First-principles data

| compound | symmetry | case | theory | remark | result |
|---|---|---|---|---|---|
| β-Si₃N₄ | P6₃/m, no. 176 | point defect Rhᵢ, q = -3 | DFT-r2SCAN | such values missed their lab check; metastable, as the same atoms form a lower defect | initial-state N 1s binding-energy shift from the perfect crystal (one atom 4.1 Å from the defect's centre) -2.15 eV; initial-state N 1s binding-energy shift from the perfect crystal (one atom 5.1 Å from the defect's centre) -1.74 eV |
| AlN | - | Ga(Al)–Sc(Al) pair, q = 0 | DFT-r2SCAN | such values missed their lab check | initial-state N 1s binding-energy shift from the perfect crystal (one atom 4.3 Å from the defect's centre) 0.29 eV |
| h-BN | P6₃/mmc, no. 194 | B(N)–Hᵢ pair, defect charge +1, lattice constants taken from experiment | DFT-r2SCAN | such values missed their lab check | initial-state N 1s binding-energy shift from the perfect crystal (mean over 2 atoms 2.4 Å from the defect's centre) 1.59 eV; initial-state N 1s binding-energy shift from the perfect crystal (one atom 2.7 Å from the defect's centre) 0.95 eV; initial-state N 1s binding-energy shift from the perfect crystal (mean over 2 atoms 2.8 Å from the defect's centre) 0.92 eV; initial-state N 1s binding-energy shift from the perfect crystal (one atom 2.9 Å from the defect's centre) 0.93 eV; initial-state N 1s binding-energy shift from the perfect crystal (mean over 2 atoms 3.0 Å from the defect's centre) 0.98 eV |